Relaxed structures from a DFT study of interstitial Cl at the 90° Shockley partial in Si (Fd-3m)

They can include metastable forms and reference structures, such as a clean host or a free molecule. Learned potentials proposed many of the starting structures, and made any amorphous part.

The defect in the dipole's cell (ClSi576, charge -1), relaxed in r2SCAN:
577
Lattice="18.8433 -18.9121 -0.0004 21.0148 18.9121 -0.0003 0 0 15.3992" pbc="T T T"
Si 16.444 -13.015 0.028
Si 23.084 -12.99 0.043
Si 18.659 -12.218 0.031
Si 25.254 -12.15 0.044
Si 11.916 -9.883 0.018
Si 25.222 -9.816 0.006
Si 7.473 -6.663 0.037
Si 9.704 -5.8 0.037
Si 32.922 6.622 0.019
Si 26.244 9.053 0.002
Si 28.485 9.851 0.016
Si 15.163 12.204 0.008
Si 21.764 12.2 0.017
Si 23.978 12.991 0.032
Si 19.472 16.136 0.037
Si 21.017 -16.155 0.078
Si 16.534 -15.374 0.064
Si 9.698 -3.382 0.06
Si 5.084 -2.751 0.089
Si 38.092 -0.407 0.054
Si 2.523 0.402 0.15
Si 35.331 2.713 0.061
Si 8.646 2.902 0.128
Si 4.346 3.57 0.091
Si 23.892 15.35 0.062
Si 4.77 -0.393 0.238
Si 9.099 0.624 0.521
Si 11.359 0.633 1.429
Si 15.723 -0.401 1.712
Si 13.14 -3.484 1.828
Si 15.436 -2.749 1.834
Si 22.312 -0.392 1.837
Si 28.591 -0.431 1.848
Si 17.977 0.391 1.791
Si 24.539 0.411 1.841
Si 18.263 2.741 1.837
Si 11.77 2.917 1.791
Si 13.983 3.603 1.816
Si 15.257 -12.288 1.943
Si 15.257 -9.898 1.918
Si 21.94 -9.846 1.926
Si 28.525 -9.775 1.885
Si 17.493 -9.093 1.916
Si 10.802 -9.046 1.942
Si 24.134 -9.031 1.925
Si 30.756 -6.755 1.892
Si 17.532 -6.722 1.884
Si 24.15 -6.686 1.899
Si 10.821 -6.639 1.95
Si 13.076 -5.868 1.877
Si 19.763 -5.921 1.887
Si 26.353 -5.902 1.887
Si 32.917 -5.861 1.92
Si 19.866 -3.559 1.859
Si 26.415 -3.558 1.879
Si 32.863 -3.483 1.945
Si 28.618 -2.805 1.888
Si 22.096 -2.749 1.868
Si 30.765 0.365 1.934
Si 31.596 2.636 1.929
Si 24.91 2.75 1.878
Si 20.498 3.543 1.86
Si 27.206 3.492 1.889
Si 34.03 5.76 1.945
Si 14.045 5.943 1.855
Si 20.617 5.901 1.883
Si 27.303 5.866 1.91
Si 29.567 6.621 1.933
Si 16.25 6.712 1.872
Si 22.85 6.694 1.898
Si 9.688 6.818 1.872
Si 29.593 9.024 1.942
Si 16.274 9.058 1.898
Si 22.893 9.056 1.919
Si 11.913 9.837 1.884
Si 18.48 9.84 1.91
Si 25.125 9.842 1.932
Si 18.456 12.19 1.932
Si 20.654 12.988 1.946
Si 17.703 -16.158 1.982
Si 19.897 -15.357 1.994
Si 19.785 -13.001 1.958
Si 21.981 -12.2 1.961
Si 6.322 -5.892 1.968
Si 6.257 -3.52 2.002
Si 35.134 -2.919 1.951
Si 8.475 -2.654 2.02
Si 35.3 -0.6 2.001
Si 39.077 0.398 2.029
Si 5.447 2.77 2.026
Si 34.001 3.33 1.957
Si 7.571 3.671 2.04
Si 7.511 6.004 1.974
Si 25.111 12.212 1.955
Si 20.568 15.342 1.974
Si 22.76 16.142 1.993
Si 1.461 -0.407 2.063
Si 5.834 0.424 2.186
Cl 33.303 -0.051 2.287
Si 8.105 -0.313 2.379
Si 12.366 -0.307 3.427
Si 14.654 0.404 3.611
Si 12.022 -2.652 3.743
Si 19.037 -0.406 3.734
Si 14.983 2.75 3.735
Si 10.77 3.768 3.741
Si 18.621 -9.861 3.844
Si 14.151 -9.076 3.837
Si 20.835 -9.062 3.845
Si 27.415 -9.038 3.811
Si 14.185 -6.69 3.805
Si 20.859 -6.705 3.818
Si 27.411 -6.72 3.806
Si 29.628 -6.034 3.796
Si 16.436 -5.919 3.804
Si 23.07 -5.9 3.821
Si 29.624 -3.729 3.793
Si 16.533 -3.553 3.768
Si 23.155 -3.547 3.8
Si 18.79 -2.762 3.783
Si 25.366 -2.756 3.805
Si 25.5 -0.399 3.804
Si 21.278 0.403 3.774
Si 27.696 0.36 3.814
Si 28.264 2.678 3.85
Si 21.573 2.753 3.791
Si 17.203 3.539 3.764
Si 23.829 3.547 3.811
Si 17.312 5.897 3.793
Si 23.949 5.908 3.826
Si 10.776 6.075 3.785
Si 19.53 6.69 3.811
Si 26.202 6.678 3.841
Si 12.994 6.753 3.785
Si 19.571 9.046 3.834
Si 12.998 9.074 3.808
Si 21.786 9.84 3.847
Si 15.188 9.869 3.815
Si 15.16 12.213 3.834
Si 21.018 -16.156 3.925
Si 16.53 -15.379 3.884
Si 16.44 -13.019 3.867
Si 23.084 -12.991 3.891
Si 18.656 -12.221 3.873
Si 25.254 -12.152 3.892
Si 11.914 -9.885 3.86
Si 25.22 -9.82 3.852
Si 7.473 -6.664 3.888
Si 9.704 -5.8 3.887
Si 9.699 -3.382 3.91
Si 5.086 -2.752 3.938
Si 31.734 -2.808 3.909
Si 35.331 2.696 3.866
Si 30.604 3.406 3.917
Si 4.347 3.569 3.939
Si 30.663 5.806 3.888
Si 32.918 6.618 3.867
Si 26.244 9.055 3.858
Si 28.485 9.851 3.871
Si 21.765 12.199 3.87
Si 17.368 12.954 3.879
Si 23.979 12.99 3.884
Si 17.308 15.287 3.925
Si 23.894 15.349 3.916
Si 19.471 16.137 3.913
Si 38.108 -0.408 4.008
Si 2.528 0.402 3.995
Si 35.89 0.376 4.03
Si 8.646 2.903 3.978
Si 4.774 -0.393 4.082
Si 31.04 -0.572 4.232
Si 9.098 0.624 4.372
Si 11.357 0.634 5.279
Si 28.96 -0.634 5.488
Si 15.723 -0.401 5.566
Si 11.768 2.917 5.641
Si 28.515 -9.781 5.734
Si 30.726 -6.762 5.73
Si 17.545 -6.705 5.735
Si 24.145 -6.702 5.748
Si 13.078 -5.868 5.726
Si 19.775 -5.91 5.741
Si 26.348 -5.933 5.734
Si 19.876 -3.551 5.716
Si 26.39 -3.602 5.727
Si 13.141 -3.485 5.677
Si 28.598 -2.926 5.711
Si 15.436 -2.749 5.686
Si 22.108 -2.744 5.73
Si 22.324 -0.39 5.721
Si 17.978 0.391 5.651
Si 18.262 2.741 5.691
Si 24.912 2.754 5.747
Si 20.498 3.543 5.719
Si 13.98 3.604 5.666
Si 14.043 5.944 5.706
Si 20.617 5.901 5.737
Si 16.246 6.716 5.715
Si 9.682 6.813 5.722
Si 16.271 9.063 5.737
Si 11.897 9.832 5.73
Si 17.7 -16.153 5.822
Si 19.895 -15.353 5.837
Si 13.084 -13.045 5.789
Si 19.784 -13 5.804
Si 15.309 -12.229 5.789
Si 21.98 -12.202 5.809
Si 15.284 -9.858 5.766
Si 21.937 -9.85 5.775
Si 17.514 -9.069 5.765
Si 10.806 -9.047 5.791
Si 24.131 -9.042 5.774
Si 10.824 -6.639 5.798
Si 32.908 -5.954 5.769
Si 6.322 -5.891 5.819
Si 32.848 -3.62 5.798
Si 35 -2.781 5.807
Si 24.552 0.413 5.754
Si 31.933 2.666 5.803
Si 27.204 3.505 5.779
Si 34.174 3.493 5.797
Si 27.304 5.876 5.776
Si 7.506 6.001 5.824
Si 29.566 6.639 5.809
Si 22.849 6.694 5.755
Si 29.594 9.035 5.803
Si 22.893 9.056 5.773
Si 18.481 9.832 5.765
Si 25.125 9.841 5.787
Si 18.461 12.176 5.797
Si 25.111 12.211 5.808
Si 20.656 12.986 5.799
Si 20.574 15.339 5.832
Si 22.766 16.143 5.848
Si 6.257 -3.518 5.853
Si 8.475 -2.653 5.87
Si 1.506 -0.404 5.927
Si 34.63 -0.434 5.857
Si 39.148 0.417 5.911
Si 5.445 2.769 5.875
Si 7.569 3.669 5.89
Si 32.31 0.32 5.972
Si 5.83 0.423 6.037
Si 8.102 -0.313 6.228
Si 12.363 -0.307 7.275
Si 28.088 0.28 7.548
Si 14.647 0.405 7.459
Si 29.648 -3.72 7.649
Si 16.536 -3.548 7.619
Si 18.793 -2.757 7.636
Si 12.021 -2.653 7.592
Si 19.043 -0.404 7.595
Si 25.759 -0.392 7.593
Si 21.29 0.402 7.645
Si 14.979 2.751 7.584
Si 21.577 2.752 7.648
Si 17.197 3.544 7.611
Si 10.768 3.768 7.591
Si 17.307 5.902 7.64
Si 10.773 6.074 7.635
Si 12.99 6.756 7.635
Si 16.562 -15.359 7.742
Si 16.457 -12.999 7.719
Si 23.084 -12.988 7.741
Si 18.671 -12.208 7.724
Si 25.254 -12.149 7.743
Si 11.925 -9.869 7.713
Si 18.634 -9.848 7.695
Si 25.223 -9.815 7.704
Si 14.162 -9.063 7.688
Si 20.848 -9.051 7.697
Si 27.418 -9.032 7.665
Si 7.474 -6.659 7.74
Si 14.19 -6.681 7.656
Si 20.878 -6.692 7.669
Si 27.421 -6.711 7.663
Si 29.64 -6.026 7.658
Si 16.441 -5.912 7.655
Si 23.092 -5.886 7.672
Si 9.706 -5.8 7.736
Si 23.194 -3.53 7.654
Si 31.794 -2.866 7.745
Si 25.416 -2.735 7.653
Si 35.766 0.394 7.738
Si 28.386 2.645 7.653
Si 35.368 2.744 7.729
Si 30.727 3.375 7.724
Si 23.835 3.545 7.674
Si 30.709 5.788 7.721
Si 23.951 5.907 7.682
Si 32.947 6.643 7.717
Si 19.526 6.69 7.662
Si 26.206 6.675 7.704
Si 19.569 9.043 7.687
Si 12.992 9.079 7.656
Si 26.246 9.054 7.714
Si 15.193 9.846 7.668
Si 21.783 9.843 7.698
Si 28.485 9.858 7.726
Si 15.165 12.179 7.688
Si 21.764 12.201 7.723
Si 17.349 12.99 7.705
Si 23.978 12.992 7.735
Si 17.264 15.341 7.728
Si 19.443 16.149 7.742
Si 21.016 -16.153 7.774
Si 9.7 -3.382 7.759
Si 5.087 -2.75 7.79
Si 38.011 -0.401 7.77
Si 8.644 2.903 7.829
Si 4.346 3.571 7.788
Si 23.895 15.351 7.768
Si 4.784 -0.391 7.943
Si 2.543 0.408 7.862
Si 31.4 -0.57 8.027
Si 9.099 0.625 8.22
Si 11.357 0.634 9.128
Si 29.238 -0.567 9.441
Si 15.711 -0.4 9.412
Si 13.139 -3.483 9.528
Si 15.433 -2.748 9.535
Si 22.43 -0.392 9.542
Si 17.96 0.396 9.494
Si 18.254 2.746 9.538
Si 11.768 2.917 9.491
Si 13.978 3.606 9.516
Si 13.103 -13.023 9.645
Si 15.325 -12.214 9.642
Si 15.294 -9.845 9.617
Si 21.948 -9.838 9.626
Si 28.516 -9.782 9.586
Si 17.523 -9.058 9.616
Si 10.81 -9.042 9.642
Si 24.144 -9.023 9.625
Si 30.731 -6.76 9.593
Si 17.554 -6.696 9.585
Si 24.172 -6.676 9.6
Si 10.824 -6.636 9.649
Si 32.923 -5.976 9.62
Si 13.078 -5.865 9.577
Si 19.786 -5.902 9.589
Si 26.378 -5.888 9.588
Si 19.891 -3.543 9.562
Si 26.462 -3.543 9.581
Si 28.691 -2.848 9.578
Si 22.128 -2.738 9.575
Si 24.715 0.386 9.556
Si 24.967 2.737 9.579
Si 20.489 3.545 9.563
Si 27.276 3.45 9.596
Si 27.333 5.839 9.613
Si 14.041 5.947 9.556
Si 20.613 5.9 9.583
Si 29.589 6.622 9.639
Si 16.247 6.711 9.569
Si 22.843 6.699 9.6
Si 9.682 6.813 9.573
Si 29.602 9.026 9.643
Si 16.273 9.054 9.593
Si 22.892 9.059 9.62
Si 11.898 9.834 9.585
Si 18.474 9.847 9.607
Si 25.122 9.849 9.633
Si 18.446 12.199 9.628
Si 20.645 12.996 9.643
Si 17.704 -16.15 9.676
Si 19.899 -15.351 9.691
Si 19.789 -12.994 9.657
Si 21.985 -12.194 9.66
Si 6.322 -5.885 9.667
Si 32.873 -3.653 9.65
Si 6.26 -3.515 9.702
Si 35.014 -2.771 9.652
Si 8.478 -2.653 9.72
Si 34.786 -0.406 9.694
Si 39.061 0.404 9.709
Si 31.989 2.659 9.65
Si 5.443 2.77 9.727
Si 34.201 3.521 9.655
Si 7.567 3.67 9.741
Si 7.506 6.002 9.674
Si 25.112 12.216 9.656
Si 20.555 15.351 9.668
Si 22.751 16.147 9.689
Si 1.449 -0.403 9.752
Si 32.571 0.345 9.775
Si 5.845 0.426 9.889
Si 8.112 -0.313 10.081
Si 12.359 -0.306 11.127
Si 14.644 0.406 11.31
Si 12.02 -2.652 11.444
Si 19.051 -0.403 11.414
Si 21.302 0.401 11.437
Si 14.978 2.752 11.434
Si 10.768 3.767 11.442
Si 18.637 -9.845 11.546
Si 14.164 -9.06 11.539
Si 20.851 -9.047 11.547
Si 27.421 -9.026 11.515
Si 14.191 -6.679 11.506
Si 20.883 -6.688 11.518
Si 27.428 -6.703 11.514
Si 29.644 -6.005 11.518
Si 16.442 -5.91 11.503
Si 23.098 -5.878 11.521
Si 29.679 -3.695 11.522
Si 16.537 -3.547 11.465
Si 23.209 -3.522 11.499
Si 18.795 -2.756 11.477
Si 25.431 -2.712 11.501
Si 25.815 -0.373 11.493
Si 28.21 0.265 11.49
Si 28.408 2.641 11.527
Si 21.581 2.752 11.477
Si 17.196 3.545 11.464
Si 23.84 3.543 11.487
Si 17.306 5.903 11.495
Si 23.952 5.905 11.515
Si 10.773 6.073 11.486
Si 19.526 6.69 11.506
Si 26.207 6.674 11.522
Si 12.989 6.757 11.487
Si 19.569 9.044 11.525
Si 12.992 9.08 11.511
Si 26.247 9.053 11.548
Si 15.195 9.841 11.524
Si 21.782 9.845 11.544
Si 15.169 12.171 11.546
Si 21.012 -16.153 11.627
Si 16.566 -15.356 11.599
Si 16.461 -12.996 11.574
Si 23.084 -12.987 11.593
Si 18.673 -12.205 11.577
Si 25.255 -12.147 11.593
Si 11.928 -9.865 11.565
Si 25.226 -9.812 11.555
Si 7.473 -6.657 11.585
Si 9.705 -5.8 11.587
Si 9.699 -3.383 11.611
Si 31.826 -2.84 11.565
Si 5.085 -2.75 11.635
Si 31.431 -0.531 11.586
Si 38.033 -0.398 11.644
Si 35.801 0.4 11.633
Si 35.374 2.748 11.591
Si 30.738 3.376 11.556
Si 4.343 3.571 11.641
Si 30.718 5.789 11.559
Si 32.952 6.649 11.569
Si 28.484 9.861 11.562
Si 21.763 12.203 11.563
Si 17.351 12.988 11.554
Si 23.977 12.994 11.58
Si 17.267 15.339 11.575
Si 23.893 15.353 11.608
Si 19.445 16.149 11.596
Si 2.528 0.406 11.68
Si 8.645 2.902 11.679
Si 4.773 -0.392 11.776
Si 9.098 0.625 12.075
Si 11.356 0.634 12.982
Si 15.723 -0.4 13.256
Si 17.978 0.393 13.331
Si 24.591 0.407 13.344
Si 11.769 2.917 13.342
Si 28.516 -9.779 13.436
Si 17.549 -6.701 13.433
Si 13.078 -5.867 13.427
Si 19.779 -5.906 13.435
Si 26.364 -5.907 13.44
Si 26.429 -3.569 13.428
Si 13.141 -3.484 13.377
Si 19.883 -3.547 13.406
Si 15.435 -2.748 13.383
Si 22.116 -2.74 13.412
Si 22.351 -0.388 13.367
Si 18.263 2.743 13.384
Si 24.924 2.749 13.411
Si 20.499 3.544 13.403
Si 27.217 3.493 13.403
Si 13.98 3.604 13.366
Si 14.043 5.944 13.405
Si 20.617 5.902 13.429
Si 27.309 5.868 13.444
Si 16.247 6.716 13.425
Si 22.849 6.695 13.442
Si 9.682 6.815 13.423
Si 11.896 9.839 13.438
Si 17.697 -16.151 13.538
Si 19.893 -15.352 13.548
Si 13.095 -13.03 13.5
Si 19.786 -12.997 13.51
Si 15.318 -12.22 13.495
Si 21.982 -12.197 13.513
Si 15.29 -9.851 13.469
Si 21.943 -9.843 13.477
Si 17.519 -9.063 13.466
Si 10.807 -9.045 13.492
Si 24.138 -9.031 13.476
Si 30.727 -6.752 13.45
Si 24.16 -6.687 13.451
Si 10.824 -6.638 13.501
Si 32.919 -5.971 13.471
Si 6.321 -5.89 13.516
Si 32.869 -3.646 13.484
Si 28.648 -2.887 13.453
Si 35.014 -2.789 13.504
Si 34.724 -0.434 13.535
Si 32.493 0.355 13.471
Si 39.128 0.414 13.545
Si 31.964 2.676 13.488
Si 34.189 3.513 13.513
Si 7.506 6.002 13.524
Si 29.567 6.644 13.458
Si 29.594 9.038 13.481
Si 16.272 9.062 13.453
Si 22.893 9.057 13.465
Si 18.482 9.831 13.45
Si 25.125 9.842 13.477
Si 18.462 12.175 13.461
Si 25.11 12.212 13.502
Si 20.655 12.988 13.491
Si 20.572 15.342 13.509
Si 22.764 16.144 13.536
Si 6.255 -3.518 13.551
Si 8.473 -2.654 13.569
Si 29.149 -0.605 13.557
Si 1.492 -0.403 13.598
Si 5.443 2.77 13.575
Si 7.568 3.669 13.59
Si 5.824 0.422 13.735
Si 8.098 -0.313 13.929
Si 12.367 -0.307 14.976
Si 31.141 -0.569 15.101
Si 27.781 0.346 15.23
Si 14.655 0.404 15.157
Si 16.534 -3.552 15.315
Si 23.169 -3.54 15.347
Si 18.79 -2.76 15.325
Si 12.021 -2.652 15.292
Si 25.383 -2.745 15.344
Si 19.038 -0.406 15.269
Si 25.559 -0.39 15.295
Si 21.28 0.404 15.293
Si 28.279 2.675 15.335
Si 14.983 2.75 15.282
Si 21.575 2.753 15.331
Si 30.611 3.419 15.341
Si 17.204 3.54 15.312
Si 23.833 3.546 15.342
Si 10.769 3.768 15.292
Si 17.311 5.899 15.343
Si 10.775 6.075 15.334
Si 12.993 6.754 15.335
Si 18.625 -9.858 15.397
Si 14.152 -9.074 15.39
Si 20.838 -9.058 15.397
Si 27.417 -9.032 15.366
Si 14.185 -6.689 15.357
Si 20.865 -6.701 15.367
Si 27.417 -6.711 15.367
Si 29.633 -6.021 15.385
Si 16.436 -5.918 15.353
Si 23.076 -5.894 15.369
Si 29.639 -3.713 15.389
Si 31.766 -2.819 15.367
Si 35.873 0.392 15.391
Si 30.667 5.814 15.38
Si 23.95 5.907 15.368
Si 19.53 6.691 15.358
Si 26.204 6.675 15.378
Si 19.57 9.047 15.38
Si 12.998 9.076 15.356
Si 21.785 9.841 15.394
Si 15.19 9.863 15.383
Si 17.371 12.947 15.385
Si 17.315 15.279 15.384
